Relaxed structures from a DFT study of one Zr atom on free-standing monolayer GaS with one S vacancy in the upper face

They can include metastable forms and reference structures, such as a clean host or a free molecule. Learned potentials proposed many of the starting structures, and made any amorphous part.

A slab (Ga32S31Zr, net moment 2 μB), relaxed in r2SCAN+rVV10:
64
Lattice="14.3082 0 0 -7.1541 12.3913 0 0 0 19" pbc="T T F"
S -1.792 3.154 6.913
S 1.788 3.155 6.913
S -3.507 12.339 6.857
S 3.503 12.338 6.855
S 7.153 12.372 6.868
S 5.366 3.106 7.032
S 8.939 3.106 7.032
S 7.152 6.213 7.043
S -1.792 9.271 7.004
S 1.788 9.27 7.004
S -0.001 12.376 6.997
S -0.002 6.188 7.051
S 3.596 6.21 7.063
S 10.708 6.211 7.063
S 5.415 9.328 7.126
S 8.889 9.329 7.126
Ga 1.837 1.024 7.826
Ga 12.467 1.022 7.823
Ga 5.348 1.005 8.04
Ga 8.958 1.005 8.04
Ga -0.002 4.101 8.068
Ga 3.552 4.121 8.071
Ga 10.752 4.121 8.071
Ga 7.152 4.152 8.106
Ga -1.795 7.232 8.108
Ga 1.791 7.232 8.108
Ga 5.384 7.252 8.149
Ga 8.92 7.253 8.149
Ga -3.57 10.334 8.075
Ga -0.002 10.304 8.07
Ga 3.566 10.334 8.075
Ga 7.152 10.452 8.313
Ga 1.735 0.824 10.223
Ga 12.572 0.825 10.22
Ga 5.353 1.006 10.481
Ga 8.955 1.006 10.481
Ga -0.002 4.149 10.534
Ga 3.568 4.069 10.523
Ga 10.737 4.07 10.523
Ga 7.152 4.154 10.543
Ga -1.802 7.228 10.541
Ga 1.799 7.228 10.541
Ga -3.584 10.317 10.523
Ga -0.002 10.3 10.51
Ga 3.581 10.317 10.522
Ga 5.386 7.26 10.582
Ga 8.918 7.261 10.581
Ga 7.151 10.856 10.854
S 3.532 0.025 11.54
S 10.776 0.025 11.539
S 5.362 3.065 11.584
S 8.944 3.065 11.583
S 3.567 6.141 11.597
S 10.738 6.143 11.597
S -0.002 6.2 11.607
S -5.371 9.345 11.604
S -1.791 9.293 11.608
S 1.788 9.293 11.608
S 5.367 9.343 11.604
S 0 12.378 11.557
S -1.693 3.043 11.711
S 1.688 3.042 11.711
S 7.153 6.191 11.668
Zr -0.004 1.091 12.145

A slab (Ga32S31Zr, net moment 2 μB), relaxed in r2SCAN+rVV10:
64
Lattice="14.3082 0 0 -7.1541 12.3913 0 0 0 19" pbc="T T F"
S -6.962 12.28 6.709
S -1.776 3.182 6.94
S 3.512 12.338 6.944
S -5.337 9.252 7.131
S -1.775 9.284 7.14
S -3.526 12.385 7.128
S 7.186 0.008 7.246
S 1.784 3.117 7.164
S 5.378 3.1 7.173
S 8.969 3.082 7.249
S 0.003 6.19 7.217
S 3.579 6.194 7.164
S 7.157 6.182 7.173
S 10.739 6.163 7.245
S 1.795 9.293 7.218
S 5.347 9.287 7.166
Ga 12.649 0.96 7.556
Ga 1.764 0.983 8.152
Ga -0.036 4.087 8.226
Ga 3.579 4.13 8.237
Ga 5.366 7.225 8.239
Ga -3.568 10.32 8.205
Ga 3.596 10.378 8.229
Ga 7.183 10.374 8.156
Ga 5.357 1.039 8.254
Ga 9.036 0.992 8.257
Ga 7.15 4.131 8.267
Ga 10.812 4.069 8.256
Ga 1.806 7.218 8.264
Ga 8.932 7.23 8.255
Ga -1.781 7.25 8.264
Ga -0.017 10.307 8.264
Ga 13.142 0.677 9.845
Ga -3.649 10.365 10.641
Ga 1.405 1.001 10.656
Ga 9.021 0.997 10.728
Ga 5.28 1.05 10.681
Ga -0.05 4.12 10.704
Ga 3.583 4.142 10.674
Ga 7.151 4.13 10.702
Ga 10.8 4.076 10.727
Ga 1.789 7.226 10.693
Ga 5.357 7.214 10.675
Ga -1.812 7.275 10.695
Ga 8.884 7.289 10.682
Ga -0.054 10.32 10.695
Ga 3.559 10.37 10.706
Ga 6.988 10.675 10.66
S 7.133 0.018 11.718
S 3.394 0.054 11.652
S 1.776 3.106 11.689
S -0.022 6.213 11.745
S 10.704 6.201 11.718
S 1.761 9.301 11.747
S 5.35 9.297 11.691
S 8.804 9.42 11.652
S 5.356 3.103 11.775
S 8.969 3.08 11.753
S 3.572 6.196 11.773
S 7.144 6.197 11.776
S -1.866 9.336 11.776
S -1.728 3.1 11.998
S 3.602 12.335 12.001
Zr 13.188 0.641 12.291

A slab (Ga32S31Zr, net moment 2 μB), relaxed in r2SCAN+rVV10:
64
Lattice="14.3082 0 0 -7.1541 12.3913 0 0 0 19" pbc="T T F"
S -0.004 0.221 6.711
S -5.29 9.264 6.934
S 5.283 9.266 6.94
S -1.813 3.143 7.13
S 1.803 3.144 7.128
S -0.004 6.213 7.137
S 7.15 0.005 7.16
S 5.369 3.11 7.168
S 8.929 3.11 7.169
S 3.595 6.22 7.24
S 7.149 6.228 7.242
S 10.704 6.22 7.239
S -1.795 9.301 7.211
S 1.788 9.301 7.212
S -3.568 12.381 7.162
S 3.559 12.381 7.162
Ga 7.153 10.471 7.555
Ga 1.728 1.036 8.155
Ga 5.363 1.037 8.234
Ga 8.937 1.038 8.235
Ga 12.572 1.034 8.156
Ga -0.004 4.143 8.204
Ga 8.926 7.331 8.249
Ga -3.636 10.318 8.22
Ga 3.627 10.32 8.224
Ga 3.574 4.121 8.251
Ga 7.149 4.129 8.262
Ga 10.724 4.122 8.251
Ga -1.769 7.225 8.258
Ga 1.761 7.226 8.259
Ga 5.373 7.33 8.251
Ga -0.004 10.348 8.258
Ga 7.154 11.037 9.843
Ga -0.006 4.051 10.639
Ga 1.563 0.718 10.657
Ga 12.736 0.719 10.658
Ga 5.375 1.036 10.67
Ga 8.925 1.036 10.671
Ga 3.546 4.051 10.678
Ga 7.148 4.13 10.697
Ga 10.751 4.053 10.678
Ga -1.763 7.187 10.69
Ga 1.753 7.188 10.691
Ga 5.37 7.316 10.722
Ga 8.925 7.317 10.721
Ga -3.613 10.291 10.698
Ga -0.004 10.33 10.688
Ga 3.602 10.292 10.702
S 1.741 2.917 11.651
S 12.555 2.919 11.65
S 3.579 6.172 11.714
S 7.149 6.231 11.748
S 10.718 6.174 11.713
S -1.788 9.269 11.739
S 1.777 9.269 11.742
S -3.579 12.378 11.686
S 3.57 12.379 11.689
S 5.362 3.091 11.771
S 8.935 3.092 11.771
S -0.005 6.111 11.771
S -0.005 12.39 11.768
S -5.339 9.349 11.991
S 5.326 9.346 11.994
Zr 7.145 11.106 12.289

A slab (Ga32S31Zr, net moment 2 μB), relaxed in r2SCAN+rVV10:
64
Lattice="14.3082 0 0 -7.1541 12.3913 0 0 0 19" pbc="T T F"
S 0 0.002 6.866
S -1.794 3.179 6.857
S -5.299 9.25 6.856
S 5.301 9.256 6.912
S 3.511 12.356 6.913
S 5.335 3.082 7.044
S 8.919 3.088 7.033
S -3.579 6.196 6.997
S 0.005 6.198 7.004
S 7.133 6.182 7.033
S -1.785 9.299 7.004
S 3.505 0.02 7.127
S 7.115 0.004 7.064
S 1.768 3.027 7.127
S 3.559 6.162 7.064
S 1.779 9.289 7.052
Ga 12.487 1.073 7.824
Ga 7.172 10.28 7.822
Ga 10.748 4.122 8.041
Ga 8.943 7.249 8.04
Ga 8.947 1.01 8.071
Ga -0.027 4.127 8.076
Ga 7.12 4.112 8.107
Ga -1.785 7.232 8.07
Ga 1.772 7.215 8.109
Ga 5.347 7.245 8.071
Ga -3.595 10.307 8.076
Ga -0.021 10.321 8.108
Ga 3.587 10.333 8.067
Ga 5.319 1.031 8.15
Ga 3.551 4.092 8.15
Ga 1.662 0.961 8.313
Ga 12.71 1.084 10.221
Ga 7.292 10.468 10.219
Ga 8.984 1.05 10.523
Ga -0.005 4.123 10.523
Ga 7.118 4.111 10.544
Ga 10.745 4.126 10.482
Ga -1.781 7.234 10.511
Ga 1.779 7.21 10.542
Ga 8.944 7.245 10.482
Ga 5.4 7.258 10.523
Ga -3.587 10.328 10.523
Ga -0.021 10.329 10.542
Ga 3.546 10.309 10.533
Ga 5.311 1.029 10.583
Ga 3.545 4.087 10.583
Ga 1.314 0.76 10.854
S 12.505 3.039 11.539
S 8.882 9.313 11.539
S 7.191 0.012 11.598
S 1.732 3.062 11.605
S 8.957 3.105 11.584
S -0.014 6.187 11.609
S 3.604 6.223 11.598
S 7.166 6.207 11.584
S 10.727 6.195 11.558
S -1.804 9.287 11.609
S 1.77 9.284 11.607
S -3.636 12.362 11.605
S 5.354 3.093 11.669
S 5.349 9.398 11.71
S 3.66 12.326 11.71
Zr 6.195 11.838 12.144

A slab (Ga32S31Zr, net moment 2 μB), relaxed in r2SCAN+rVV10:
64
Lattice="14.3082 0 0 -7.1541 12.3913 0 0 0 19" pbc="T T F"
Zr 12.494 1.005 6.676
S -6.883 12.215 6.948
S 3.252 12.159 7.034
S -1.756 3.413 7.149
S 5.356 3.082 7.447
S 7.161 6.194 7.446
S -1.775 9.277 7.425
S 5.366 9.281 7.447
S 1.777 3.091 7.479
S 8.949 3.094 7.499
S -3.582 6.223 7.475
S 0.031 6.203 7.494
S 3.595 6.171 7.474
S 1.785 9.239 7.477
S -5.349 9.263 7.47
S -3.57 12.388 7.485
S -0.047 12.378 7.467
Ga 1.71 0.982 8.504
Ga 8.959 0.998 8.508
Ga 7.117 4.14 8.528
Ga -1.781 7.243 8.545
Ga 5.381 7.216 8.539
Ga -3.549 10.303 8.538
Ga -0.013 10.306 8.53
Ga 3.572 10.309 8.497
Ga 7.161 10.379 8.484
Ga 5.352 1.029 8.559
Ga 0.021 4.143 8.561
Ga 3.587 4.107 8.552
Ga 10.739 4.14 8.553
Ga 1.817 7.203 8.563
Ga 8.939 7.224 8.553
Ga 11.908 1.41 9.179
Ga 7.346 10.74 10.945
Ga 1.442 0.643 10.957
Ga 5.338 1.019 10.983
Ga 9.031 0.98 10.973
Ga 3.54 4.047 10.993
Ga -0.047 4.069 11.035
Ga 7.118 4.141 10.964
Ga 10.811 4.109 11.011
Ga -1.763 7.23 10.986
Ga 1.838 7.212 10.979
Ga 8.943 7.246 10.978
Ga 5.417 7.287 10.98
Ga -3.515 10.295 10.979
Ga 0.025 10.314 10.968
Ga 3.643 10.421 10.971
Ga 12.636 1.068 11.401
S 1.704 2.877 11.935
S 8.953 3.084 11.945
S 5.517 9.466 11.911
S -3.567 6.224 12.045
S 0.044 6.177 12.027
S 3.615 6.174 12.036
S -5.357 9.328 11.989
S 1.865 9.302 11.992
S -3.629 12.368 11.98
S 0.006 12.379 12.019
S 5.358 3.08 12.068
S 7.164 6.201 12.059
S -1.731 9.276 12.076
S 3.544 12.356 12.241
S -1.787 3.237 12.324

A slab (Ga32S31Zr), relaxed in r2SCAN+rVV10:
64
Lattice="14.3082 0 0 -7.1541 12.3913 0 0 0 19" pbc="T T F"
Zr 5.243 11.29 6.38
S -1.782 3.134 7.868
S 5.327 3.077 7.94
S 8.931 3.109 7.914
S -3.562 6.205 7.922
S 0.017 6.193 7.94
S 7.157 6.181 7.914
S -5.331 9.282 7.866
S -1.783 9.312 7.939
S 1.79 9.296 7.931
S 5.3 9.272 7.9
S 3.526 12.348 7.901
S 6.98 12.291 7.918
S 7.11 0.01 7.951
S 1.748 3.044 8.017
S 3.562 6.154 7.951
S -3.645 12.385 8.016
Ga 8.845 1.089 9.025
Ga 7.119 4.111 9
Ga 10.751 4.139 8.987
Ga 5.364 7.117 9.024
Ga -1.768 7.242 9.008
Ga 1.785 7.224 9.028
Ga 8.959 7.243 8.986
Ga -0.007 10.328 9.028
Ga 5.312 1.032 9.069
Ga 12.438 1.144 9.123
Ga -0.029 4.138 9.069
Ga 3.549 4.086 9.069
Ga 7.209 10.198 9.122
Ga -3.587 10.299 9.068
Ga 3.521 10.295 9.091
Ga 1.732 1.001 9.162
Ga 7.113 4.108 11.438
Ga 10.755 4.149 11.426
Ga 8.969 7.241 11.425
Ga -1.743 7.256 11.447
Ga 1.043 0.603 11.505
Ga 5.271 1.007 11.51
Ga 9.034 1.039 11.473
Ga 3.506 4.064 11.511
Ga 0.017 4.158 11.523
Ga 1.834 7.271 11.466
Ga 5.416 7.307 11.473
Ga -3.547 10.329 11.522
Ga 0.058 10.346 11.466
Ga 3.701 10.399 11.524
Ga 12.867 1.193 11.582
Ga 7.465 10.548 11.581
S 7.194 0.026 12.496
S 10.906 0.091 12.49
S 1.722 2.998 12.496
S 5.349 3.09 12.55
S 8.946 3.119 12.478
S -3.552 6.212 12.473
S 3.619 6.22 12.496
S 7.173 6.19 12.477
S 0.049 6.259 12.534
S -1.711 9.307 12.534
S 1.881 9.349 12.526
S 5.53 9.401 12.49
S -3.701 12.386 12.495
S -1.82 3.242 12.62
S -5.258 9.196 12.62

A slab (Ga32S31Zr, net moment 2 μB), relaxed in r2SCAN+rVV10:
64
Lattice="14.3082 0 0 -7.1541 12.3913 0 0 0 19" pbc="T T F"
S -1.828 3.22 7.064
S 1.825 3.22 7.064
S -5.155 9.208 7.096
S 5.151 9.208 7.095
S -3.508 12.351 7.121
S 3.505 12.352 7.121
S 5.364 3.091 7.247
S 8.941 3.092 7.247
S 3.596 6.212 7.229
S 10.71 6.212 7.229
S -0.002 12.357 7.2
S -0.002 6.199 7.256
S 7.152 6.225 7.31
S -1.769 9.282 7.283
S 1.766 9.282 7.283
S -0.001 0.281 7.81
Zr 7.152 10.21 8.025
Ga -0.002 4.088 8.242
Ga 5.388 0.998 8.285
Ga 8.916 0.998 8.285
Ga 2.162 1.306 8.323
Ga 12.144 1.306 8.323
Ga 7.152 4.114 8.318
Ga 3.564 4.163 8.291
Ga 10.741 4.163 8.292
Ga -1.801 7.203 8.33
Ga 1.798 7.202 8.33
Ga -0.002 10.324 8.344
Ga -3.527 10.371 8.344
Ga 3.524 10.371 8.344
Ga 5.347 7.215 8.4
Ga 8.958 7.215 8.4
Ga 7.152 12.105 10.264
Ga 7.152 9.608 10.561
Ga 1.972 1.001 10.719
Ga 5.379 0.973 10.734
Ga 8.926 0.974 10.734
Ga 12.333 1.001 10.719
Ga -0.002 4.007 10.704
Ga 3.535 4.075 10.741
Ga 7.152 4.09 10.743
Ga 10.77 4.075 10.741
Ga -1.793 7.162 10.764
Ga 1.789 7.162 10.764
Ga 5.285 7.159 10.835
Ga 9.019 7.159 10.834
Ga -3.605 10.297 10.802
Ga -0.002 10.299 10.774
Ga 3.601 10.297 10.802
S 1.779 3.027 11.835
S 12.525 3.027 11.835
S 5.353 3.052 11.782
S 8.951 3.053 11.782
S -0.002 6.096 11.779
S 7.152 6.151 11.816
S -1.789 9.238 11.818
S 1.785 9.238 11.818
S -0.002 12.358 11.842
S 3.523 6.104 11.893
S 10.781 6.104 11.893
S 5.322 9.207 11.936
S 8.982 9.207 11.936
S -3.499 12.343 11.895
S 3.496 12.343 11.895

A slab (Ga32S31Zr), relaxed in r2SCAN+rVV10:
64
Lattice="14.3082 0 0 -7.1541 12.3913 0 0 0 19" pbc="T T F"
S -1.808 3.301 7.02
S -0.071 0.184 7.073
S 1.808 3.194 7.13
S 10.696 0.047 7.224
S 5.36 3.11 7.235
S -3.507 6.186 7.205
S 0.046 6.274 7.227
S -1.772 9.312 7.215
S 1.777 9.323 7.198
S -3.595 12.374 7.197
S 7.137 0.023 7.254
S 8.934 3.131 7.264
S 7.163 6.206 7.288
S 3.654 6.286 7.292
S 5.423 9.46 7.382
S 8.95 9.239 7.492
Ga 12.461 1.315 8.15
Ga 1.766 1.115 8.215
Ga 0.004 4.179 8.225
Ga 5.321 1.036 8.297
Ga 8.932 1.054 8.316
Ga 7.13 4.129 8.337
Ga 10.768 4.143 8.294
Ga 3.572 4.171 8.287
Ga 9.036 7.07 8.329
Ga -1.751 7.266 8.312
Ga 1.828 7.286 8.324
Ga 0.005 10.339 8.305
Ga -3.509 10.354 8.345
Ga 3.517 10.361 8.31
Ga 5.433 7.353 8.39
Ga 6.497 11.203 8.782
Ga 7.707 9.15 9.45
Ga 1.502 0.859 10.638
Ga 12.757 0.926 10.556
Ga 5.318 1.032 10.739
Ga -0.013 4.098 10.677
Ga 3.51 4.05 10.723
Ga 10.809 4.06 10.744
Ga 3.497 10.336 10.744
Ga 8.98 1.031 10.753
Ga 7.142 4.099 10.777
Ga 8.982 7.092 10.839
Ga -1.767 7.232 10.757
Ga 1.798 7.23 10.764
Ga 5.341 7.173 10.817
Ga 0.012 10.317 10.75
Ga -3.452 10.374 10.77
Zr 6.917 10.763 11.374
S 1.712 2.967 11.717
S 3.475 0.029 11.781
S 7.153 0.004 11.803
S 10.874 0.016 11.763
S -1.724 2.997 11.771
S 5.335 3.081 11.824
S 8.972 3.091 11.819
S 3.52 6.096 11.837
S 0.008 6.16 11.785
S -5.258 9.324 11.788
S -3.5 6.132 11.871
S 7.155 6.161 11.896
S -1.736 9.283 11.871
S 1.754 9.293 11.869
S 5.143 9.176 11.98

A slab (Ga32S31Zr, net moment 2 μB), relaxed in r2SCAN+rVV10:
64
Lattice="14.3082 0 0 -7.1541 12.3913 0 0 0 19" pbc="T T F"
S -1.791 3.179 7.121
S 1.755 3.325 7.095
S 5.277 9.2 7.064
S -5.297 9.252 7.121
S -3.399 12.25 7.096
S 3.451 12.363 7.064
S 7.129 0.01 7.229
S 8.947 3.101 7.247
S -3.549 6.213 7.2
S 3.572 6.171 7.229
S 7.158 6.199 7.247
S 5.339 3.083 7.31
S -0.002 6.22 7.283
S -1.77 9.282 7.283
S 1.784 9.292 7.255
S 6.908 12.25 7.81
Zr 1.887 1.091 8.025
Ga 3.612 10.347 8.242
Ga 8.918 1.007 8.292
Ga 12.094 1.221 8.323
Ga 7.167 4.139 8.318
Ga -0.067 4.152 8.344
Ga 10.747 4.169 8.285
Ga -1.788 7.23 8.343
Ga 1.815 7.232 8.33
Ga 5.33 7.222 8.292
Ga 8.983 7.224 8.285
Ga 7.104 9.865 8.324
Ga -3.592 10.259 8.344
Ga 0.015 10.348 8.33
Ga 5.384 1.025 8.4
Ga 3.579 4.152 8.4
Ga 0.247 0.144 10.264
Ga 2.409 1.392 10.56
Ga 9.009 1.026 10.741
Ga 12.453 1.209 10.719
Ga 7.188 4.151 10.743
Ga 10.774 4.173 10.734
Ga 9 7.246 10.734
Ga 5.392 7.291 10.741
Ga 7.273 10.183 10.72
Ga 3.682 10.388 10.704
Ga 5.464 1 10.834
Ga 0.037 4.122 10.802
Ga 3.597 4.234 10.834
Ga -1.767 7.242 10.774
Ga 1.845 7.259 10.764
Ga -3.566 10.363 10.802
Ga 0.054 10.361 10.764
S 10.795 0.029 11.834
S 5.403 3.12 11.815
S 8.986 3.112 11.782
S -3.55 6.213 11.842
S 0.046 6.225 11.818
S 7.187 6.228 11.782
S -1.741 9.32 11.818
S 1.874 9.344 11.779
S 5.422 9.336 11.835
S 3.671 0.008 11.935
S 7.258 0.001 11.893
S -1.788 3.191 11.895
S 1.841 3.177 11.936
S 3.629 6.287 11.893
S -5.285 9.249 11.895

A slab (Ga32S31Zr, net moment 2 μB), relaxed in r2SCAN+rVV10:
64
Lattice="14.3082 0 0 -7.1541 12.3913 0 0 0 19" pbc="T T F"
S -0.027 0.165 6.671
S -1.784 3.243 6.836
S 5.262 9.256 6.753
S 3.438 12.387 6.808
S 8.943 3.129 7.028
S 3.575 6.213 7.025
S -0.006 6.278 6.98
S 1.716 9.322 6.999
S 8.931 9.309 7.004
S 7.035 0.036 7.052
S 5.361 3.104 7.073
S 7.193 6.215 7.081
S -3.6 6.257 7.141
S -1.878 9.362 7.142
S 1.801 3.062 7.172
S 3.408 0.036 7.317
Ga 12.429 1.094 7.741
Ga 7.005 10.453 7.665
Ga 3.573 10.349 7.941
Ga 8.898 1.03 8.033
Ga -0.006 4.204 8.016
Ga 5.372 7.298 8.027
Ga 7.161 4.137 8.128
Ga 10.781 4.126 8.058
Ga 3.589 4.166 8.133
Ga -1.767 7.274 8.145
Ga 1.782 7.265 8.081
Ga -0.037 10.369 8.127
Ga 5.28 1.059 8.192
Ga 8.921 7.319 8.198
Ga -3.7 10.327 8.27
Ga 1.491 0.989 8.381
Ga 7.121 11.224 9.906
Ga 12.591 0.864 10.154
Ga 0.085 4.229 10.448
Ga 3.68 10.378 10.401
Ga 8.946 1.026 10.477
Ga 10.873 4.022 10.497
Ga 1.852 7.28 10.523
Ga 5.504 7.359 10.47
Ga 5.328 1.088 10.625
Ga 7.228 4.133 10.565
Ga 3.738 4.259 10.554
Ga -1.705 7.25 10.577
Ga 0.052 10.364 10.557
Ga 9.013 7.25 10.663
Ga -3.611 10.267 10.73
Zr 1.04 0.935 11.257
S 5.687 9.531 11.338
S 10.815 0.039 11.44
S -1.511 2.842 11.471
S 3.399 0.049 11.59
S 7.158 0.034 11.638
S 9.047 3.074 11.586
S 1.9 3.275 11.554
S -3.456 6.08 11.589
S 0.08 6.225 11.639
S 7.181 6.211 11.623
S 3.707 6.355 11.586
S 1.918 9.362 11.556
S 5.434 3.148 11.696
S -1.677 9.304 11.671
S -5.03 9.059 12.127
Ga 7.702 10.798 12.329

A slab (Ga32S31Zr, net moment 2 μB), relaxed in r2SCAN+rVV10:
64
Lattice="14.3082 0 0 -7.1541 12.3913 0 0 0 19" pbc="T T F"
S -5.293 9.318 6.993
S 5.289 9.317 6.993
S -3.503 12.374 7.047
S 3.499 12.374 7.048
S 1.826 3.07 7.131
S 5.379 3.104 7.108
S 8.926 3.104 7.108
S 12.479 3.07 7.133
S -3.584 6.215 7.055
S -0.002 6.18 7.05
S 3.58 6.216 7.054
S 7.153 6.23 7.092
S -1.771 9.292 7.092
S 1.768 9.291 7.092
S 7.152 0.015 7.164
S -0.002 0.127 7.405
Ga -0.001 4.125 8.118
Ga 3.589 4.17 8.148
Ga 10.716 4.17 8.149
Ga -1.788 7.213 8.138
Ga 1.784 7.213 8.138
Ga 5.349 7.288 8.129
Ga 8.955 7.288 8.129
Ga 7.152 10.234 8.094
Ga 5.36 1.051 8.199
Ga 8.945 1.051 8.199
Ga 7.153 4.167 8.176
Ga -3.556 10.328 8.169
Ga -0.002 10.311 8.186
Ga 3.552 10.328 8.169
Ga 2.055 0.992 8.321
Ga 12.251 0.991 8.32
Zr -0.001 1.352 9.982
Ga 7.153 10.718 10.444
Ga 5.349 1.071 10.647
Ga 8.955 1.072 10.647
Ga 3.568 4.166 10.571
Ga 7.153 4.183 10.614
Ga 10.737 4.166 10.571
Ga -0.002 4.253 10.581
Ga -1.792 7.215 10.578
Ga 1.788 7.215 10.577
Ga 5.377 7.341 10.574
Ga 8.928 7.341 10.574
Ga -3.526 10.297 10.635
Ga -0.002 10.314 10.614
Ga 3.522 10.296 10.635
Ga 1.865 0.46 11.37
Ga 12.439 0.459 11.366
S -1.753 3.106 11.547
S 1.75 3.107 11.548
S 7.152 6.274 11.642
S -5.424 9.432 11.616
S 5.421 9.432 11.616
S 7.152 0.019 11.653
S 5.352 3.143 11.688
S 8.952 3.143 11.688
S -3.604 6.242 11.65
S -0.002 6.249 11.694
S 3.601 6.242 11.65
S -1.762 9.24 11.684
S 1.758 9.24 11.684
S -3.265 12.222 12.007
S 3.262 12.222 12.006

A slab (Ga32S31Zr, net moment 2 μB), relaxed in r2SCAN+rVV10:
64
Lattice="14.3082 0 0 -7.1541 12.3913 0 0 0 19" pbc="T T F"
S -3.585 6.213 7.042
S 0.007 6.186 7.024
S 3.582 6.226 7.025
S -5.294 9.323 6.986
S 5.295 9.32 6.967
S -3.463 12.35 6.965
S 7.168 0.015 7.14
S 10.694 0.01 7.086
S 1.822 3.06 7.132
S 5.381 3.098 7.082
S 8.926 3.112 7.086
S 12.475 3.096 7.062
S 7.15 6.233 7.073
S -1.759 9.286 7.073
S 1.785 9.304 7.078
S 0.018 0.125 7.407
Ga -0.014 4.127 8.087
Ga 3.59 4.177 8.11
Ga 10.718 4.166 8.131
Ga -1.781 7.209 8.115
Ga 1.789 7.219 8.119
Ga 5.348 7.294 8.111
Ga 8.953 7.289 8.111
Ga 7.145 10.226 8.094
Ga -3.542 10.334 8.142
Ga 5.362 1.037 8.167
Ga 8.944 1.065 8.186
Ga 7.148 4.168 8.153
Ga 0.01 10.312 8.167
Ga 3.573 10.33 8.163
Ga 2.142 0.945 8.304
Ga 12.327 1.068 8.28
Zr 0.151 1.328 9.972
Ga 7.2 10.72 10.44
Ga -0.027 4.248 10.549
Ga 3.57 4.184 10.525
Ga 5.301 1.057 10.627
Ga 8.911 1.081 10.622
Ga 10.729 4.148 10.563
Ga 7.135 4.181 10.591
Ga -1.792 7.209 10.551
Ga 1.787 7.217 10.561
Ga 8.928 7.322 10.554
Ga 5.377 7.36 10.56
Ga -3.516 10.304 10.613
Ga 0.004 10.313 10.595
Ga 3.546 10.299 10.624
Ga 12.372 0.615 11.15
S 1.738 3.101 11.446
S 7.127 0.019 11.632
Ga 1.774 0.326 11.609
S -1.772 3.1 11.595
S 3.599 6.245 11.631
S 10.707 6.228 11.626
S 7.144 6.271 11.621
S -5.4 9.408 11.602
S 5.441 9.447 11.609
S 5.33 3.136 11.656
S 8.931 3.147 11.672
S -0.011 6.239 11.671
S -1.752 9.229 11.655
S 1.77 9.25 11.667
S 3.284 12.268 11.929
S -3.255 12.18 12.036

A slab (Ga32S31Zr, net moment 2 μB), relaxed in r2SCAN+rVV10:
64
Lattice="14.3082 0 0 -7.1541 12.3913 0 0 0 19" pbc="T T F"
S -3.827 12.045 5.984
S 8.665 9.071 7.447
S 0.009 0.008 7.626
Ga -3.836 10.465 7.638
S -1.829 9.311 7.748
Zr 2.409 0.84 7.813
S 12.471 3.117 7.811
S 1.772 3.279 7.837
S 10.683 0.03 7.892
S 8.858 3.082 7.94
S 7.062 6.115 7.945
S 3.538 6.25 7.89
S 10.68 6.177 7.893
S -0.077 6.275 7.872
S 5.282 9.314 7.863
S 1.673 9.366 7.925
S 6.973 0.078 8.108
S 5.233 2.968 8.051
Ga 12.582 1.031 8.832
Ga 7.186 10.358 8.772
Ga -0.089 4.189 8.897
Ga -1.885 7.305 8.936
Ga 8.877 7.253 8.885
Ga 8.892 1.03 9.038
Ga 10.687 4.103 8.956
Ga 3.544 4.224 9.025
Ga 1.731 7.282 8.952
Ga 5.314 7.275 8.967
Ga -0.142 10.367 9.031
Ga 3.516 10.353 8.955
Ga 7.072 4.073 9.053
Ga 5.188 1.004 9.356
Ga -3.853 11.696 9.77
Ga 7.229 10.718 11.249
Ga 12.719 0.898 11.281
Ga -0.012 4.112 11.315
Ga 8.934 7.393 11.336
Ga 1.896 0.761 11.401
Ga 10.749 4.1 11.392
Ga -1.807 7.285 11.383
Ga 1.778 7.259 11.388
Ga 5.375 7.328 11.396
Ga 3.587 10.356 11.38
Ga 8.988 1.05 11.472
Ga 3.599 4.173 11.464
Ga 7.142 4.177 11.491
Ga -0.027 10.352 11.487
Ga 5.399 1.141 11.789
Ga -3.477 10.54 11.828
S 1.757 2.958 12.281
S 5.477 9.456 12.35
S 10.873 0.03 12.432
S -1.721 2.987 12.386
S -0.02 6.177 12.411
S 10.703 6.232 12.389
S 7.189 6.309 12.435
S 8.966 3.132 12.521
S 3.567 6.271 12.49
S 1.807 9.315 12.478
S -5.43 9.463 12.454
S -1.745 9.267 12.633
S 0.107 12.384 12.645
S 5.371 3.287 12.704
S 3.599 0.172 13.016

A slab (Ga32S31Zr, net moment 2 μB), relaxed in r2SCAN+rVV10:
64
Lattice="14.3082 0 0 -7.1541 12.3913 0 0 0 19" pbc="T T F"
S 13.975 0.119 6.817
S -1.845 3.326 7.036
S 3.361 12.343 7.056
S 1.801 3.269 7.219
S -3.398 12.238 7.207
S 7.092 0.014 7.295
S 8.909 3.129 7.276
S 3.617 6.246 7.339
S -3.633 6.319 7.329
S -0.001 6.261 7.306
S 1.768 9.296 7.32
S 5.391 9.334 7.343
S 5.348 3.106 7.373
S 7.155 6.247 7.364
S -1.814 9.3 7.387
S 8.869 9.4 7.45
Zr 1.731 0.923 7.951
Ga 12.22 1.208 8.01
Ga 8.906 1.029 8.315
Ga -0.078 4.176 8.306
Ga 10.715 4.201 8.293
Ga 3.568 10.379 8.324
Ga 3.593 4.185 8.445
Ga 7.162 4.161 8.398
Ga -1.792 7.239 8.418
Ga 1.804 7.246 8.401
Ga 5.38 7.288 8.443
Ga -0.002 10.355 8.402
Ga 7.043 10.656 8.351
Ga 5.375 1.05 8.472
Ga 8.904 7.303 8.469
Ga -3.593 10.275 8.526
Ga -6.92 12.25 10.227
Ga 12.465 1.048 10.408
Ga 2.348 1.241 10.543
Ga 10.798 4.092 10.73
Ga 9.004 1.009 10.756
Ga 0.04 4.075 10.752
Ga 7.195 4.119 10.829
Ga -1.74 7.199 10.847
Ga 1.837 7.221 10.834
Ga 0.07 10.327 10.84
Ga 3.669 10.357 10.775
Ga 5.466 0.983 10.909
Ga 3.583 4.152 10.879
Ga 5.421 7.218 10.883
Ga 8.999 7.177 10.909
Ga -3.516 10.324 10.979
Ga 7.343 10.364 11.571
S 12.567 2.985 11.726
S 10.849 0.043 11.765
S 9.009 3.074 11.827
S 1.802 3.074 11.9
S 5.403 3.093 11.898
S -3.503 6.107 11.898
S 0.052 6.136 11.866
S 3.615 6.21 11.949
S -1.683 9.261 11.938
S 1.877 9.302 11.87
S 0.123 12.373 11.942
S 3.681 0.004 12.021
S 7.192 6.16 11.955
S 5.371 9.263 12.005
S -5.145 9.125 12.183
